Calculated properties

monoclinic Ag2HgSiTe3Se (Cm, monoclinic) / r2SCAN + spin-orbit coupling (remark: The undoped crystal's own electrons and holes change the coefficient by 10 μV/K or more up to 10¹⁸ per cm³ at 600 K and up to 10¹⁹ at 900 K, and the second set's often at heavier doping and lower temperature too. Those values, of which some even have their sign reversed, hang on the gap, and on giving electrons and holes the same relaxation time. r2SCAN usually makes a gap too narrow. HSE06 gives these bands a gap of 0.83 eV) / intrinsic carrier conc. (T = 300 K) 8e+14 cm^-3 / intrinsic carrier conc. (T = 600 K) 2.5e+17 cm^-3 / intrinsic carrier conc. (T = 900 K) 2.8e+18 cm^-3
tetragonal Ca4SbAsO (I4mm, tetragonal) / r2SCAN + spin-orbit coupling / intrinsic carrier conc. (T = 900 K) 7.9e+15 cm^-3
orthorhombic ZrPdGe (Pnma, orthorhombic) / HSE06 + spin-orbit coupling / intrinsic carrier conc. (T = 300 K) 8.9e+19 cm^-3 / intrinsic carrier conc. (T = 600 K) 1.3e+20 cm^-3 / intrinsic carrier conc. (T = 900 K) 2.2e+20 cm^-3
tetragonal CaLaON (P4/mmm, tetragonal) / r2SCAN + spin-orbit coupling (remark: The undoped crystal's own electrons and holes change the coefficient by 10 μV/K or more up to 10¹⁹ per cm³ at 600 K and up to 10²⁰ at 900 K, and the second set's often at heavier doping and lower temperature too. Those values, of which some even have their sign reversed, hang on the gap, and on giving electrons and holes the same relaxation time. r2SCAN usually makes a gap too narrow. HSE06 gives these bands a gap of 0.90 eV) / intrinsic carrier conc. (T = 300 K) 4.3e+16 cm^-3 / intrinsic carrier conc. (T = 600 K) 2.3e+18 cm^-3 / intrinsic carrier conc. (T = 900 K) 1.2e+19 cm^-3
6R-calcium disilicide (R-3m, rhombohedral) / r2SCAN + spin-orbit coupling (remark: The undoped crystal's own electrons and holes change the coefficient by 10 μV/K or more up to 10²¹ per cm³ at 300 K, up to 10²¹ at 600 K and up to 10²¹ at 900 K, and the second set's often at heavier doping and lower temperature too. Those values, of which some even have their sign reversed, hang on the overlap, and on giving electrons and holes the same relaxation time. r2SCAN can close a real gap. HSE06 gives these bands no gap) / intrinsic carrier conc. (T = 300 K) 1e+21 cm^-3 / intrinsic carrier conc. (T = 600 K) 1e+21 cm^-3 / intrinsic carrier conc. (T = 900 K) 1.1e+21 cm^-3
tetragonal MgAs4 (P41212, tetragonal) / r2SCAN + spin-orbit coupling (remark: The undoped crystal's own electrons and holes change the coefficient by 10 μV/K or more up to 10¹⁸ per cm³ at 900 K, and the second set's often at heavier doping and lower temperature too. Those values hang on the gap, and on giving electrons and holes the same relaxation time. r2SCAN usually makes a gap too narrow. HSE06 gives these bands a gap of 1.45 eV) / intrinsic carrier conc. (T = 600 K) 3.7e+15 cm^-3 / intrinsic carrier conc. (T = 900 K) 2.8e+17 cm^-3
Cs3AuGe4 (Pmmn) / HSE06 + spin-orbit coupling / intrinsic carrier conc. (T = 600 K) 9.6e+14 cm^-3 / intrinsic carrier conc. (T = 900 K) 9.8e+16 cm^-3
monoclinic Cd2ZnTe3 (Cc, monoclinic) / r2SCAN + spin-orbit coupling / intrinsic carrier conc. (T = 600 K) 2.2e+14 cm^-3 / intrinsic carrier conc. (T = 900 K) 1.6e+16 cm^-3
sulvanite Cu3VS4 (P-43m) / r2SCAN + spin-orbit coupling (remark: The undoped crystal's own electrons and holes change the coefficient by 10 μV/K or more up to 10¹⁸ per cm³ at 900 K, and the second set's often at heavier doping and lower temperature too. Those values hang on the gap, and on giving electrons and holes the same relaxation time. r2SCAN usually makes a gap too narrow. HSE06 gives these bands a gap of 2.01 eV) / intrinsic carrier conc. (T = 600 K) 4.9e+15 cm^-3 / intrinsic carrier conc. (T = 900 K) 4.7e+17 cm^-3
triclinic RhBi2 / r2SCAN + spin-orbit coupling (remark: The undoped crystal's own electrons and holes change the coefficient by 10 μV/K or more up to 10²¹ per cm³ at 300 K, up to 10²¹ at 600 K and up to 10²¹ at 900 K, and the second set's often at heavier doping and lower temperature too. Those values hang on the overlap, and on giving electrons and holes the same relaxation time. HSE06 gives these bands no gap) / intrinsic carrier conc. (T = 300 K) 3.2e+20 cm^-3 / intrinsic carrier conc. (T = 600 K) 4.3e+20 cm^-3 / intrinsic carrier conc. (T = 900 K) 6e+20 cm^-3
CuGa3As2Se2 (P-4m2) / r2SCAN + spin-orbit coupling (remark: The undoped crystal's own electrons and holes change the coefficient by 10 μV/K or more up to 10¹⁹ per cm³ at 600 K and up to 10²⁰ at 900 K, and the second set's often at heavier doping and lower temperature too. Those values, of which some even have their sign reversed, hang on the gap, and on giving electrons and holes the same relaxation time. r2SCAN usually makes a gap too narrow. HSE06 gives these bands a gap of 0.91 eV) / intrinsic carrier conc. (T = 300 K) 1.4e+16 cm^-3 / intrinsic carrier conc. (T = 600 K) 7.2e+17 cm^-3 / intrinsic carrier conc. (T = 900 K) 4e+18 cm^-3
monoclinic CuSnSbSe3 (P21/m, monoclinic) / r2SCAN + spin-orbit coupling (remark: The undoped crystal's own electrons and holes change the coefficient by 10 μV/K or more up to 10¹⁹ per cm³ at 600 K and up to 10²⁰ at 900 K, and the second set's often at heavier doping and lower temperature too. Those values, of which some even have their sign reversed, hang on the gap, and on giving electrons and holes the same relaxation time. r2SCAN usually makes a gap too narrow. HSE06 gives these bands a gap of 0.66 eV) / intrinsic carrier conc. (T = 300 K) 8.9e+15 cm^-3 / intrinsic carrier conc. (T = 600 K) 1.9e+18 cm^-3 / intrinsic carrier conc. (T = 900 K) 1.5e+19 cm^-3
cubic TaPtAl (F-43m, cubic) / HSE06 + spin-orbit coupling / intrinsic carrier conc. (T = 600 K) 1.9e+15 cm^-3 / intrinsic carrier conc. (T = 900 K) 1.4e+17 cm^-3
TaNiP2 (Pnma) / r2SCAN + spin-orbit coupling (remark: The undoped crystal's own electrons and holes change the coefficient by 10 μV/K or more up to 10²¹ per cm³ at 300 K, up to 10²¹ at 600 K and up to 10²¹ at 900 K, and the second set's often at heavier doping and lower temperature too. Those values hang on the overlap, and on giving electrons and holes the same relaxation time. r2SCAN can close a real gap) / intrinsic carrier conc. (T = 300 K) 1.4e+21 cm^-3 / intrinsic carrier conc. (T = 600 K) 1.5e+21 cm^-3 / intrinsic carrier conc. (T = 900 K) 1.7e+21 cm^-3
tetragonal Cd2GeSiAs4 (I-4, tetragonal) / HSE06 + spin-orbit coupling / intrinsic carrier conc. (T = 600 K) 3.2e+14 cm^-3 / intrinsic carrier conc. (T = 900 K) 2.1e+16 cm^-3
monoclinic Cu2CdSnTe3Se (Cm, monoclinic) / r2SCAN + spin-orbit coupling (remark: The undoped crystal's own electrons and holes change the coefficient by 10 μV/K or more up to 10¹⁹ per cm³ at 300 K, up to 10²⁰ at 600 K and up to 10²⁰ at 900 K, and the second set's often at heavier doping and lower temperature too. Those values, of which some even have their sign reversed, hang on the gap, and on giving electrons and holes the same relaxation time. r2SCAN usually makes a gap too narrow. HSE06 gives these bands a gap of 0.51 eV) / intrinsic carrier conc. (T = 300 K) 2.8e+18 cm^-3 / intrinsic carrier conc. (T = 600 K) 1.2e+19 cm^-3 / intrinsic carrier conc. (T = 900 K) 3e+19 cm^-3